Calculated properties

HSE06 predicts that MgO6V2 (P-31m) has a calculated minimum direct band gap of 3.072 eV and a directionally averaged hole effective mass (harmonic mean) of 1.315 mₑ. vdW-DF-cx gives Ge9Si2Sn (P-4m2) (remark: doubtful: the gap is so narrow that the bands may be crossed or inverted) a calculated minimum direct band gap of 0.095 eV. WC gives Mg2O4Pb (C2/m) a calculated minimum direct band gap of 1.569 eV. HISS gives CH3N3O2Se (P-1) a calculated minimum direct band gap of 5.890 eV.